compound & space group & system & functional & remark & specific surface energy [J/m2] \\
\hline
CoGaSn(01-12) & R-3m & spin-paired calculation & DFT (r2SCAN) & perhaps lowered by a distortion & 0.93 \\
Zr2Sn(013) & Pnma & - & DFT (r2SCAN) & - & 1.49 \\
Na2LuBiTe4(01-15) & R-3m & - & r2SCAN+rVV10 & - & 0.46 \\
Ga2GeSe2(10-14) & P3m1 & - & r2SCAN+rVV10 & may be polar & 0.79 \\
Cu2ZnGeO4(110) & I-42d & - & DFT (r2SCAN) & may be polar & 0.95 \\
CaY3CuAu3Si4(10-12) & P6_3/mmc & - & DFT (PBEsol) & perhaps lowered by a distortion & 1.32 \\
HgZr4N3(01-12) & R3m & - & DFT (r2SCAN) & - & 1.74 \\
ZrGa2 & Cmmm & (311) surface & DFT (r2SCAN) & - & 1.39 \\
Mg2Sn3O8(10-13) & P6_3mc & - & DFT (r2SCAN) & may be polar & 1.25 \\
CsYSe2 & R-3m & (10-17) surface & r2SCAN+rVV10 & - & 0.48 \\
MgAl2Te4(001) & I-42m & - & r2SCAN+rVV10 & may be polar & 0.75 \\
Sn5GeO12 & Pmmm & (100) surface & r2SCAN+rVV10 & - & 1.49 \\
Ba4Sr4Zn4TaW3O24 & P-43m & (210) surface & DFT (r2SCAN) & - & 1.01 \\
RuInGa2 & P42/mnm & (111) surface & r2SCAN+rVV10 & perhaps lowered by a distortion & 1.36 \\
BaLaNd3Au4(001) & Pmmn & - & DFT (r2SCAN) & - & 0.25 \\
K3Ca12Bi4Se3Br9(13-41) & R32 & - & DFT (r2SCAN) & - & 0.34 \\
AgTiTaO5(100) & C2/m & - & DFT (r2SCAN) & - & 0.58 \\
Cu4GeS4 & P21/c & (100) surface & DFT (r2SCAN) & perhaps lowered by a distortion & 0.49 \\
CoGaAl2O6 & Cm & (100) surface, no spin & DFT (r2SCAN) & - & 0.99 \\
Ti5Al3N3(0001) & P3m1 & - & r2SCAN+rVV10 & - & 1.23 \\
ThTc3B2(20-21) & P6/mmm & - & DFT (r2SCAN) & - & 2.16 \\
CuMg4O5(210) & Pnnm & - & r2SCAN+U & - & 1.21 \\
Sn(PO4)F(110) & C2/c & - & DFT (r2SCAN) & - & 0.94 \\
ordered W0.5Mo0.5O3(001) & P-1 & - & r2SCAN+U+rVV10 & - & 0.48 \\